orthorhombic Sc$_{2}$Pt (Pnma, #62)
functional: r2SCAN
solar absorptivity of a planar surface: 49 %
−ε$_{1}$/ε$_{2}$ at 633 nm: 0.01
reflectance at 633 nm: 53 %
light transmittance τ$_{v}$ of a layer of thickness 10 nm under daylight illumination: 31 %
reflectance contrast between polarisations at 633 nm: 3 points
plasma frequency anisotropy ω$_{p}$,mid/ω$_{p}$,max along the principal axes: 0.88

Lu3Ni2B2N3 (I4/mmm)
functional: r2SCAN
hyperbolic bandwidth: 0.00 eV
smallest principal plasma frequency ħω_p: 2.38 eV
−ε$_{1}$/ε$_{2}$ at 633 nm: 0.00

LuNiSn4 (Cmcm)
functional: PBEsol
ΔE$_{f}$: -0.4 eV atom⁻¹

Li2Sb (P-62c)
functional: r2SCAN, for the best-conducting or the mean polarisation
remark: above a zero of ε1 at 1.07 eV that is too damped to count
energy of the lowest-lying plasmon mode for the most conducting or the mean polarization: 13.28 eV

tetragonal Hg$_{2}$SnCl$_{6}$ (I$\bar{4}$, #82)
functional: HSE06
computed band gap: 2.6 eV

monoclinic cesium ditungstate (C2/c, #15)
functional: r2SCAN
remark: without LO-TO splitting
highest phonon wavenumber at q = 0 (without LO–TO splitting): 983 cm-1

FeNiPtGe (Pmmm)
functional: r2SCAN
formation energy with respect to competing phases: 112 meV per atom
DOS(E$_{F}$): 0.38 per eV per atom

tetragonal NaBa$_{2}$AgO$_{4}$ (I4/mmm, #139)
functional: r2SCAN+rVV10
indirect exciton binding energy including ionic screening: 0.2390 eV
phonon-screened binding energy E$_{b}$ of the lowest-energy exciton: 0.2390 eV
lowest-exciton radius r$_{exc}$ including lattice polarization: 3.9 Å
relative reduction in the lowest exciton's binding energy due to phonon screening: 49 %
90th-percentile phonon energy weighted by contribution to ionic screening: 75 meV